First-principles data

## Cs2Na2B10O17 [C2/c]
r2SCAN meta-GGA results
energy offset between the first and second valence bands: 0.03 eV